Relaxed structures from a DFT study of O on Sb's site at the Sb core of the 90° Shockley partial in AlSb (F-43m)

They can include metastable forms and reference structures, such as a clean host or a free molecule. Learned potentials proposed many of the starting structures, and made any amorphous part.

The defect in the dipole's cell (Al288OSb287, charge +1), relaxed in r2SCAN:
576
Lattice="21.3824 -21.4636 0.0156 23.9224 21.4636 -0.0279 0 0 17.4789" pbc="T T T"
Al 24.756 -17.422 0.012
Sb 24.642 -14.746 0.009
Al 19.6 -13.852 0.009
Al 27.127 -13.797 0.006
Sb 11.951 -11.206 0.016
Sb 19.559 -11.172 0.01
Sb 27.098 -11.134 0.008
Al 22.083 -10.283 0.011
Sb 22.107 -7.608 0.016
Sb 29.625 -7.579 0.014
Al 9.374 -6.69 0.013
Al 17.083 -6.698 0.006
Al 24.627 -6.713 0.019
Sb 9.282 -4 0.017
Sb 17.21 -4.016 0.007
Sb 24.716 -4.044 0.027
Al 4.178 -3.135 0.005
Al 19.779 -3.129 0.013
Al 27.226 -3.147 0.024
Sb 20.154 -0.466 0.008
Al 1.246 0.455 0
Sb 23.035 3.119 0.005
Sb 38.604 3.084 -0.003
Sb 15.627 3.28 0.004
Al 33.276 3.86 0.039
Al 25.585 4.009 -0.008
Al 18.133 4.093 0.007
Sb 33.314 6.585 0.017
Sb 18.201 6.748 0.012
Sb 25.698 6.687 0.002
Al 28.245 7.549 -0.001
Al 35.857 7.539 -0.011
Al 20.71 7.617 0.004
Sb 28.276 10.24 -0.002
Sb 13.204 10.298 -0.015
Sb 20.728 10.284 0.005
Al 30.803 11.149 0.008
Al 15.712 11.16 0.022
Al 23.237 11.176 -0.005
Sb 30.775 13.843 -0.008
Sb 23.191 13.854 -0.014
Al 18.175 14.685 -0.019
Al 25.706 14.739 -0.016
Sb 3.809 -0.46 0.068
Al 8.657 0.467 0.082
Sb 15.672 13.821 0.05
Al 34.698 -3.225 0.189
Al 15.111 0.688 0.29
Sb 35.245 -0.631 0.676
Al 12.723 0.681 1.454
Sb 37.884 -0.65 1.896
Sb 13.312 -3.902 2.034
Sb 31.285 -0.505 1.974
Sb 33.303 -7.624 2.143
Al 13.253 -6.617 2.123
Al 42.803 0.47 2.122
Sb 11.942 3.188 2.075
Al 29.456 3.859 2.112
Al 7.068 4.099 2.144
Al 9.477 7.659 2.131
Sb 23.952 20.991 2.148
Sb 18.502 -18.327 2.179
Al 21.011 -17.419 2.188
Sb 20.877 -14.747 2.19
Sb 28.368 -14.707 2.175
Al 15.75 -13.899 2.188
Al 23.387 -13.849 2.192
Sb 15.745 -11.194 2.186
Sb 23.343 -11.176 2.192
Sb 30.83 -11.154 2.176
Al 10.69 -10.263 2.203
Al 18.284 -10.286 2.197
Al 25.851 -10.27 2.198
Al 33.332 -10.283 2.167
Sb 18.321 -7.595 2.207
Sb 25.874 -7.601 2.198
Sb 10.704 -7.542 2.195
Al 20.864 -6.708 2.204
Al 28.385 -6.708 2.198
Sb 5.492 -4.014 2.199
Sb 20.984 -4.026 2.217
Sb 28.479 -4.04 2.192
Al 38.242 -3.291 2.167
Al 30.996 -3.16 2.223
Al 8.017 -3.066 2.239
Al 15.951 -3.076 2.171
Al 23.526 -3.121 2.212
Sb 23.873 -0.455 2.193
Al 5.097 0.465 2.239
Al 19.023 0.467 2.218
Al 26.426 0.459 2.162
Sb 4.615 3.12 2.18
Sb 19.297 3.134 2.198
Sb 26.838 3.107 2.179
Al 37.174 3.875 2.17
Al 21.819 4.028 2.195
Al 14.39 4.177 2.169
Sb 29.526 6.581 2.152
Sb 37.132 6.597 2.167
Sb 21.931 6.701 2.192
Sb 14.448 6.819 2.193
Al 32.061 7.517 2.207
Al 16.968 7.628 2.198
Al 24.453 7.595 2.186
Sb 32.09 10.235 2.189
Sb 16.967 10.285 2.204
Sb 24.487 10.276 2.184
Al 19.473 11.164 2.19
Al 27.015 11.158 2.181
Sb 19.425 13.832 2.18
Sb 26.984 13.847 2.174
Al 21.923 14.734 2.172
Al 29.505 14.761 2.178
Sb 21.799 17.409 2.151
Al 24.293 18.313 2.152
Al 35.817 -6.829 2.286
Sb 16.506 -0.441 2.271
Sb 34.523 3.015 2.291
Sb 35.773 -4.182 2.397
Sb 7.702 -0.387 2.408
Al 33.739 0.436 2.585
Sb 12.781 -0.405 3.993
Al 30.1 0.433 4.188
Al 38.919 0.455 4.193
Sb 14.501 -7.529 4.343
Al 12.144 -3.018 4.274
Sb 41.508 -0.463 4.251
Al 1.26 0.459 4.342
Sb 15.563 3.15 4.336
Sb 38.569 3.112 4.335
Al 41.111 4.026 4.326
Al 10.743 4.147 4.287
Sb 10.722 6.798 4.308
Al 28.267 7.543 4.344
Sb 25.565 17.401 4.343
Al 20.544 18.33 4.328
Sb 22.263 -18.339 4.373
Al 24.757 -17.425 4.378
Sb 17.071 -14.759 4.366
Sb 24.631 -14.757 4.377
Al 19.598 -13.86 4.372
Al 27.126 -13.853 4.376
Sb 11.959 -11.2 4.381
Sb 19.564 -11.18 4.375
Sb 27.075 -11.192 4.379
Al 22.088 -10.286 4.377
Al 29.577 -10.314 4.368
Al 14.483 -10.243 4.362
Sb 29.567 -7.666 4.378
Sb 22.123 -7.609 4.38
Al 32.086 -6.88 4.372
Al 17.063 -6.664 4.388
Al 24.643 -6.704 4.381
Al 9.448 -6.575 4.385
Sb 32.076 -4.253 4.375
Sb 39.475 -4.095 4.38
Sb 17.155 -3.97 4.404
Sb 24.765 -4.031 4.383
Sb 9.475 -3.835 4.389
Al 4.148 -3.151 4.373
Al 19.745 -3.109 4.398
Al 27.291 -3.136 4.378
Sb 3.794 -0.475 4.369
Sb 27.588 -0.468 4.355
Al 15.285 0.469 4.445
Al 22.689 0.459 4.409
Sb 23.049 3.121 4.38
Sb 30.677 3.058 4.38
Sb 8.25 3.26 4.356
Al 18.074 4.032 4.381
Al 25.598 4.02 4.372
Sb 33.325 6.621 4.427
Sb 18.172 6.704 4.386
Sb 25.712 6.698 4.369
Al 35.872 7.547 4.361
Al 20.689 7.585 4.38
Al 13.211 7.69 4.368
Sb 28.304 10.247 4.353
Sb 13.192 10.34 4.362
Sb 20.713 10.257 4.374
Al 15.722 11.132 4.399
Al 23.224 11.156 4.372
Al 30.831 11.188 4.365
Sb 15.699 13.777 4.432
Sb 23.178 13.835 4.36
Sb 30.837 13.902 4.355
Al 18.178 14.701 4.372
Al 25.694 14.718 4.359
Sb 20.123 -0.445 4.457
Al 33.297 3.914 4.483
Al 34.498 -3.296 4.584
Al 8.808 0.671 4.664
Sb 33.975 -0.68 5.081
Al 11.189 0.677 5.819
Sb 31.336 -0.665 6.294
Sb 37.915 -0.508 6.426
Al 42.786 0.458 6.444
Sb 18.471 -18.337 6.543
Sb 15.77 -11.155 6.544
Al 13.253 -6.612 6.548
Sb 5.468 -4.046 6.549
Sb 13.31 -3.895 6.542
Al 30.948 -3.29 6.547
Al 38.217 -3.189 6.546
Sb 11.92 3.187 6.455
Al 14.407 4.092 6.524
Sb 37.197 6.696 6.544
Sb 14.425 6.76 6.546
Al 9.48 7.646 6.51
Sb 19.428 13.809 6.549
Sb 26.979 13.812 6.54
Al 21.918 14.739 6.541
Al 29.496 14.732 6.537
Sb 21.797 17.419 6.522
Al 24.293 18.322 6.525
Sb 23.966 21.003 6.495
Al 20.989 -17.432 6.555
Sb 20.864 -14.757 6.561
Sb 28.366 -14.708 6.575
Al 23.377 -13.862 6.564
Al 15.8 -13.846 6.553
Sb 23.331 -11.188 6.566
Sb 30.829 -11.163 6.555
Al 10.696 -10.258 6.567
Al 18.307 -10.27 6.558
Al 25.839 -10.285 6.561
Al 33.337 -10.301 6.583
Sb 33.323 -7.657 6.591
Sb 18.343 -7.586 6.557
Sb 25.857 -7.619 6.568
Sb 10.707 -7.54 6.566
Al 28.371 -6.754 6.567
Al 35.832 -6.832 6.632
Al 20.883 -6.701 6.564
Sb 28.435 -4.094 6.572
Sb 21.016 -4.023 6.565
Al 7.986 -3.094 6.555
Al 23.564 -3.12 6.572
Al 15.922 -3.043 6.614
Sb 23.928 -0.457 6.579
Al 4.916 0.466 6.582
Al 18.863 0.464 6.649
Al 26.465 0.469 6.57
Sb 4.609 3.133 6.55
Sb 19.285 3.12 6.57
Sb 26.833 3.126 6.568
Al 21.821 4.01 6.572
Al 29.406 3.988 6.562
Al 37.286 4.011 6.559
Al 7.076 4.1 6.571
Sb 21.934 6.688 6.565
Sb 29.508 6.671 6.56
Al 16.942 7.608 6.57
Al 24.463 7.576 6.566
Al 32.053 7.572 6.588
Sb 16.954 10.268 6.59
Sb 24.489 10.258 6.556
Sb 32.087 10.273 6.56
Al 19.465 11.144 6.557
Al 27.025 11.117 6.553
Sb 35.799 -4.184 6.698
Sb 7.421 -0.458 6.66
Sb 34.75 3.083 6.669
Sb 16.239 -0.368 6.783
Al 35.474 0.493 6.945
Sb 11.151 -0.434 8.346
Al 11.804 -3.05 8.634
Al 39.159 0.448 8.566
Al 10.751 4.131 8.649
Sb 22.257 -18.34 8.74
Sb 24.638 -14.752 8.749
Sb 17.077 -14.746 8.743
Al 19.602 -13.849 8.748
Al 27.123 -13.806 8.747
Sb 19.564 -11.167 8.749
Sb 27.091 -11.145 8.749
Al 14.498 -10.267 8.734
Al 29.6 -10.261 8.74
Sb 14.538 -7.569 8.711
Al 17.093 -6.691 8.748
Sb 39.458 -4.121 8.718
Sb 17.224 -4.009 8.749
Al 4.176 -3.137 8.745
Sb 27.77 -0.469 8.689
Sb 41.666 -0.47 8.664
Al 30.361 0.415 8.684
Al 1.243 0.453 8.742
Sb 8.307 3.142 8.729
Sb 30.724 3.07 8.724
Sb 38.597 3.089 8.732
Sb 15.627 3.286 8.743
Al 41.117 4.037 8.715
Al 18.133 4.098 8.749
Sb 10.713 6.782 8.695
Al 20.711 7.619 8.746
Al 35.876 7.567 8.732
Al 13.212 7.657 8.739
Sb 20.726 10.286 8.745
Al 23.237 11.175 8.737
Sb 30.774 13.839 8.732
Sb 23.19 13.853 8.726
Al 18.17 14.683 8.728
Al 25.707 14.734 8.721
Sb 25.586 17.417 8.709
Al 20.536 18.31 8.711
Al 24.753 -17.426 8.751
Sb 11.961 -11.184 8.756
Al 22.089 -10.275 8.751
Sb 22.122 -7.596 8.755
Sb 29.617 -7.598 8.756
Al 9.373 -6.69 8.753
Al 24.646 -6.696 8.755
Al 32.125 -6.718 8.77
Sb 32.183 -4.05 8.776
Sb 9.28 -4 8.756
Sb 24.777 -4.02 8.761
Al 19.797 -3.122 8.761
Al 27.311 -3.124 8.764
Sb 3.806 -0.462 8.81
Sb 20.199 -0.462 8.77
Al 22.76 0.448 8.785
Al 8.655 0.465 8.82
Sb 23.058 3.115 8.763
Al 33.325 3.931 8.817
Al 25.612 3.999 8.777
Sb 33.335 6.637 8.763
Sb 25.711 6.678 8.761
Sb 18.2 6.752 8.753
Al 28.267 7.512 8.786
Sb 28.286 10.213 8.756
Sb 13.192 10.313 8.761
Al 30.805 11.145 8.753
Al 15.707 11.154 8.778
Sb 15.668 13.812 8.826
Al 34.71 -3.264 8.937
Al 15.108 0.693 9.032
Sb 35.258 -0.652 9.396
Al 12.721 0.683 10.186
Sb 37.893 -0.655 10.627
Sb 13.314 -3.9 10.772
Sb 11.94 3.189 10.814
Sb 18.499 -18.324 10.917
Al 21.009 -17.417 10.927
Sb 20.878 -14.744 10.929
Sb 28.369 -14.704 10.918
Al 15.761 -13.887 10.929
Al 23.388 -13.845 10.931
Sb 15.755 -11.183 10.926
Sb 23.346 -11.172 10.932
Sb 30.826 -11.145 10.926
Al 10.693 -10.258 10.946
Al 18.294 -10.277 10.937
Al 25.853 -10.261 10.936
Sb 18.335 -7.586 10.946
Sb 25.88 -7.592 10.937
Sb 10.705 -7.539 10.935
Al 20.881 -6.698 10.944
Al 28.387 -6.687 10.933
Al 13.255 -6.614 10.862
Sb 5.492 -4.014 10.938
Al 38.221 -3.296 10.922
Al 15.953 -3.074 10.907
Al 42.803 0.473 10.874
Sb 4.615 3.121 10.919
Sb 19.299 3.135 10.935
Al 37.187 3.896 10.915
Al 21.822 4.029 10.938
Al 7.068 4.102 10.884
Al 14.387 4.179 10.907
Sb 37.147 6.615 10.907
Sb 21.932 6.702 10.932
Sb 14.446 6.82 10.937
Al 16.966 7.629 10.94
Al 24.456 7.594 10.935
Al 9.476 7.666 10.877
Sb 32.093 10.238 10.936
Sb 24.489 10.275 10.924
Al 19.471 11.167 10.93
Al 27.018 11.156 10.924
Sb 19.425 13.834 10.923
Sb 26.985 13.845 10.912
Al 21.922 14.736 10.912
Al 29.506 14.76 10.918
Sb 21.8 17.412 10.895
Al 24.293 18.316 10.892
Sb 23.952 20.993 10.894
Al 33.323 -10.257 10.959
Sb 33.282 -7.593 10.998
Sb 21.02 -4.016 10.954
Sb 28.499 -4.019 10.955
Al 8.016 -3.066 10.978
Al 23.573 -3.109 10.952
Al 31.015 -3.112 10.957
Sb 24.022 -0.456 10.967
Sb 31.328 -0.457 10.999
Sb 16.509 -0.44 11.006
Al 26.655 0.405 10.988
Al 5.097 0.466 10.979
Al 19.026 0.467 10.956
Sb 34.558 3.045 11.043
Sb 26.888 3.078 10.955
Al 29.509 3.811 11.03
Sb 29.55 6.55 10.972
Al 32.072 7.522 10.971
Sb 16.967 10.285 10.953
Al 35.801 -6.798 11.051
Sb 7.702 -0.387 11.148
Sb 35.738 -4.15 11.192
Al 33.84 0.454 11.338
Sb 12.771 -0.405 12.724
Al 38.892 0.453 12.942
Al 12.142 -3.019 13.01
Sb 41.491 -0.459 12.996
Al 10.743 4.148 13.027
Sb 10.722 6.8 13.049
Sb 22.265 -18.334 13.112
Al 24.759 -17.418 13.117
Sb 17.075 -14.756 13.108
Sb 24.635 -14.749 13.117
Al 19.602 -13.856 13.113
Al 27.13 -13.839 13.117
Sb 11.962 -11.199 13.122
Sb 19.57 -11.176 13.116
Sb 27.081 -11.173 13.12
Al 22.095 -10.28 13.119
Al 29.58 -10.282 13.113
Al 14.486 -10.24 13.102
Sb 22.134 -7.603 13.122
Sb 29.557 -7.628 13.128
Sb 14.504 -7.526 13.081
Al 17.066 -6.662 13.124
Al 24.656 -6.693 13.124
Al 9.448 -6.575 13.125
Sb 39.472 -4.091 13.126
Sb 17.16 -3.968 13.137
Sb 24.789 -4.024 13.129
Sb 9.474 -3.835 13.128
Al 4.15 -3.147 13.112
Al 19.752 -3.108 13.125
Sb 3.796 -0.471 13.111
Al 22.713 0.45 13.123
Al 1.262 0.463 13.085
Sb 15.561 3.144 13.069
Sb 23.051 3.116 13.116
Sb 38.577 3.115 13.077
Sb 8.251 3.261 13.096
Al 18.07 4.031 13.114
Al 25.606 4.004 13.118
Al 41.115 4.028 13.067
Sb 18.172 6.702 13.123
Sb 25.715 6.688 13.111
Al 35.878 7.549 13.103
Al 20.685 7.589 13.114
Al 28.264 7.556 13.107
Al 13.212 7.687 13.115
Sb 13.197 10.337 13.122
Sb 20.714 10.26 13.11
Sb 28.302 10.257 13.102
Al 15.721 11.145 13.145
Al 23.224 11.161 13.108
Al 30.831 11.19 13.109
Sb 23.181 13.839 13.097
Sb 30.837 13.903 13.096
Al 18.177 14.706 13.116
Al 25.694 14.727 13.093
Sb 25.567 17.407 13.08
Al 20.54 18.335 13.07
Al 32.018 -6.687 13.181
Al 27.307 -3.09 13.15
Sb 27.915 -0.485 13.197
Sb 20.138 -0.445 13.183
Al 15.276 0.466 13.174
Sb 33.339 6.61 13.174
Sb 15.696 13.792 13.181
Sb 31.956 -4.008 13.269
Al 34.421 -3.118 13.328
Sb 30.788 2.823 13.275
Al 33.32 3.897 13.265
Al 8.807 0.672 13.402
Al 30.727 0.028 13.714
Sb 33.708 -0.559 13.807
Al 11.189 0.676 14.558
Sb 37.853 -0.507 15.165
Al 26.474 0.42 15.242
Al 42.778 0.46 15.184
Sb 11.921 3.184 15.192
Al 9.484 7.655 15.249
Sb 23.962 21.007 15.234
Sb 18.476 -18.333 15.285
Al 20.993 -17.427 15.295
Sb 20.871 -14.75 15.302
Sb 28.369 -14.7 15.314
Al 15.803 -13.843 15.294
Al 23.384 -13.85 15.304
Sb 15.77 -11.154 15.283
Sb 23.345 -11.173 15.307
Sb 30.831 -11.151 15.292
Al 10.693 -10.263 15.307
Al 18.306 -10.269 15.297
Al 25.853 -10.255 15.303
Al 33.328 -10.264 15.317
Sb 18.34 -7.587 15.295
Sb 25.881 -7.582 15.315
Sb 33.308 -7.607 15.313
Sb 10.705 -7.545 15.306
Al 20.88 -6.703 15.301
Al 28.396 -6.684 15.32
Al 13.251 -6.615 15.286
Sb 5.47 -4.042 15.289
Sb 21.004 -4.027 15.299
Sb 28.474 -4.01 15.347
Sb 13.307 -3.898 15.278
Al 38.195 -3.178 15.281
Al 7.988 -3.093 15.295
Al 23.549 -3.123 15.299
Al 15.919 -3.047 15.346
Sb 23.922 -0.464 15.296
Al 4.92 0.471 15.322
Sb 4.612 3.138 15.289
Sb 19.276 3.118 15.301
Sb 26.84 3.093 15.299
Al 21.808 4.013 15.294
Al 29.426 3.952 15.289
Al 37.307 4.016 15.306
Al 7.079 4.106 15.31
Al 14.411 4.079 15.26
Sb 29.513 6.645 15.296
Sb 14.434 6.744 15.281
Sb 21.926 6.691 15.297
Sb 37.204 6.698 15.285
Al 16.945 7.605 15.307
Al 24.452 7.583 15.291
Al 32.051 7.559 15.325
Sb 16.962 10.265 15.323
Sb 24.485 10.265 15.29
Sb 32.086 10.264 15.301
Al 19.47 11.145 15.295
Al 27.014 11.142 15.285
Sb 19.436 13.809 15.286
Sb 26.976 13.831 15.276
Al 21.922 14.742 15.278
Al 29.496 14.737 15.276
Sb 21.802 17.421 15.258
Al 24.295 18.327 15.263
Al 35.814 -6.772 15.358
Sb 35.753 -4.118 15.401
Al 30.812 -2.7 15.387
Sb 7.425 -0.457 15.401
Al 18.845 0.462 15.362
Sb 34.791 3.081 15.421
O 30.643 -0.83 15.452
Sb 16.226 -0.372 15.511
Al 35.368 0.452 15.627
Al 30.208 0.092 17.016
Sb 11.155 -0.434 17.088
Al 39.131 0.44 17.291
Al 32.098 -6.608 17.448
Sb 39.46 -4.118 17.44
Sb 32.135 -3.886 17.433
Al 11.807 -3.051 17.373
Sb 41.647 -0.471 17.397
Sb 30.703 2.84 17.36
Al 10.754 4.128 17.387
Sb 10.716 6.779 17.429
Sb 25.587 17.422 17.448
Al 20.537 18.312 17.443
Sb 22.261 -18.338 17.48
Sb 17.075 -14.749 17.483
Al 14.487 -10.28 17.473
Al 29.608 -10.249 17.476
Sb 14.529 -7.579 17.45
Sb 27.615 -0.5 17.452
Al 22.696 0.456 17.468
Sb 8.309 3.143 17.468
Al 41.121 4.035 17.459
Al 13.218 7.644 17.464
